DFT results

Ba2SrIn (I-4), (100) face, thickness t = 14.1 Å by r2SCAN => D(E) averaged from about 0.2 eV below to about 0.2 eV above EF 1.230 states/eV per atom
PbTe3 (P4/nmm), (100) surface, 13.4 Å film by rev-vdW-DF2 => D(E) averaged from about 0.2 eV below to about 0.2 eV above EF 0.163 states/eV per atom
Ag4Cu (R-3m), (0001) face, thickness t = 11.4 Å by LDA => D(E) averaged from about 0.2 eV below to about 0.2 eV above EF 0.275 states/eV per atom
Rb2TcCl2I4 (C2/m), (110) surface, 18.3 Å film by PBEsol => D(E) averaged from about 0.2 eV below to about 0.2 eV above EF 1.294 states/eV per atom
NbRu2Al (P4/mmm), (110) face, thickness t = 4.4 Å by r2SCAN => D(E) averaged from about 0.2 eV below to about 0.2 eV above EF 0.963 states/eV per atom
RhPdZnGa (F-43m), (110) face, thickness t = 8.5 Å by PBEsol (remark: doubtful) => D(E) averaged from about 0.2 eV below to about 0.2 eV above EF 0.381 states/eV per atom
CaFe2SiP (I4mm), (100) face, thickness t = 7.7 Å by r2SCAN => D(E) averaged from about 0.2 eV below to about 0.2 eV above EF 0.448 states/eV per atom, spin polarization near the Fermi level 7.52 %, maximum spin magnetic moment on a single atom 2.269 μ_B
Mo2Cr (P-3m1), (0001) face, thickness t = 5.3 Å by PBEsol => D(E) averaged from about 0.2 eV below to about 0.2 eV above EF 1.160 states/eV per atom
FeNi3P2 (C2/c), (001) face, thickness t = 10.3 Å by PBEsol => D(E) averaged from about 0.2 eV below to about 0.2 eV above EF 0.611 states/eV per atom, spin polarization near the Fermi level -5.19 %, maximum spin magnetic moment on a single atom 1.722 μ_B
Co5Pt4 (I4/mmm), (100) face, thickness t = 7.8 Å by HSE06 (remark: doubtful: the cells may be in different spin or electronic states, so their differences needn't come from the stated change) => D(E) averaged from about 0.2 eV below to about 0.2 eV above EF 0.300 states/eV per atom, spin polarization near the Fermi level -21.59 %
Cu4Al (P2_1/m), (100) face, thickness t = 8.4 Å by HSE06 => D(E) averaged from about 0.2 eV below to about 0.2 eV above EF 0.286 states/eV per atom
MnGaB (Cmmm), (110) face, thickness t = 5.5 Å by HSE06 (remark: doubtful: the cells may be in different spin or electronic states, so their differences needn't come from the stated change) => D(E) averaged from about 0.2 eV below to about 0.2 eV above EF 0.118 states/eV per atom, spin polarization near the Fermi level 2.61 %
Mg2Sc2Ag3 (R-3m) by rev-vdW-DF2 => D(E) averaged from about 0.2 eV below to about 0.2 eV above EF 0.564 states/eV per atom
Ti3MoCo2, (101) film, thickness ≈ 9 Å, indexed as {310} in the underlying cubic cell, Ir substituted for the outermost Co by PBEsol => D(E) averaged from about 0.2 eV below to about 0.2 eV above EF 1.044 states/eV per atom, spin polarization near the Fermi level 8.62 %, maximum spin magnetic moment on a single atom 0.749 μ_B
Cr4Al, (110) film, thickness ≈ 9 Å, indexed as {310} in the underlying cubic cell, V substituted for the outermost Cr by HSE06 => D(E) averaged from about 0.2 eV below to about 0.2 eV above EF 0.515 states/eV per atom
SrLa4Se5 (I4/mmm) by r2SCAN+D3(BJ) => D(E) averaged from about 0.2 eV below to about 0.2 eV above EF 0.526 states/eV per atom
AuSnAs, (11-20) film, roughly 8 angstroms thick, using the ordered phase's crystallographic axes, outermost gold atoms replaced by lithium by HSE06 => D(E) averaged from about 0.2 eV below to about 0.2 eV above EF 0.259 states/eV per atom
RhAu8 (I4/mmm), (001) face, thickness t = 8.1 Å by PBEsol => D(E) averaged from about 0.2 eV below to about 0.2 eV above EF 0.639 states/eV per atom
V5Co8 (R-3m), (10-11) face, thickness t = 3.9 Å by PBEsol => D(E) averaged from about 0.2 eV below to about 0.2 eV above EF 1.399 states/eV per atom, spin polarization near the Fermi level -20.16 %, maximum spin magnetic moment on a single atom 1.099 μ_B
Mo2Zn, (10-10) film, thickness ≈ 12 Å, indexed as {211} in the underlying cubic cell, Al substituted for the outermost Mo by MGGAC => D(E) averaged from about 0.2 eV below to about 0.2 eV above EF 0.307 states/eV per atom
AuAl (Pnma) by OFR2 => D(E) averaged from about 0.2 eV below to about 0.2 eV above EF 0.236 states/eV per atom
ZrGe (zirconium monogermanide) (Cmcm), (010) face, thickness t = 15.1 Å by r2SCAN => D(E) averaged from about 0.2 eV below to about 0.2 eV above EF 0.527 states/eV per atom
Ti6Bi2P, (10-10) film, about 12 Å thick (on the ordered crystal's own axes) by v2-sregTM (remark: doubtful: the average over energy may be far from the value at the Fermi level itself, and can even change the other way) => D(E) averaged from about 0.2 eV below to about 0.2 eV above EF 0.834 states/eV per atom
Sr4Au2N (I4/mmm), (100) face, thickness t = 7.6 Å by MS1 => D(E) averaged from about 0.2 eV below to about 0.2 eV above EF 0.570 states/eV per atom
Ca5Au4Ge (P4/mmm), (110) face, thickness t = 10.0 Å by HISS => D(E) averaged from about 0.2 eV below to about 0.2 eV above EF 0.472 states/eV per atom
LaSb2 (lanthanum diantimonide) (P4/nmm), (100) face, thickness t = 9.0 Å by LDA => D(E) averaged from about 0.2 eV below to about 0.2 eV above EF 0.320 states/eV per atom
CoCu5Al (I4mm), (100) surface, 6.5 Å film by PBEsol => D(E) averaged from about 0.2 eV below to about 0.2 eV above EF 0.638 states/eV per atom, spin polarization near the Fermi level -44.37 %, maximum spin magnetic moment on a single atom 1.806 μ_B
MnNiP (P4/nmm), (100) face, thickness t = 8.4 Å by r2SCAN+rVV10 => D(E) averaged from about 0.2 eV below to about 0.2 eV above EF 0.544 states/eV per atom, spin polarization near the Fermi level -8.15 %, maximum spin magnetic moment on a single atom 3.874 μ_B
ScAuZnAl (F-43m), (110) face, thickness t = 6.8 Å by r2SCAN+D3(BJ)-ATM+SOC => D(E) averaged from about 0.2 eV below to about 0.2 eV above EF 0.528 states/eV per atom
Ru2CoNi2Al5 (P4mm), (110) face, thickness t = 6.2 Å by LDA => D(E) averaged from about 0.2 eV below to about 0.2 eV above EF 0.595 states/eV per atom
MgHfNiZn (F-43m), (110) face, thickness t = 11.1 Å by HSE06 => D(E) averaged from about 0.2 eV below to about 0.2 eV above EF 0.363 states/eV per atom
NiAuSnBi (P3m1) by PBEsol => D(E) averaged from about 0.2 eV below to about 0.2 eV above EF 0.469 states/eV per atom, Fermi velocity averaged over the Fermi surface 7.504 10⁵ m/s, polycrystalline shear modulus in the Voigt-Reuss-Hill approximation 32.39 GPa, VRH Young's modulus 87.73 GPa, C11 138.6 GPa, C12 80.36 GPa